Calculated properties

ωB97M-V/C-PCM//B3LYP-D4 run on reaction Si(SiH3)(OH)2-SiH3 + NH2O⁻ (Si-Si cleavage, aqueous, Si cluster model), 3 extra explicit H2O, [etchant] = 1 M, associative pathway (remark: this method missed its lab check; the change with temperature is unreliable) finished: log10(k_Eyring/s⁻¹) per bond at 80 °C with 1 mol/L etchant = 6.9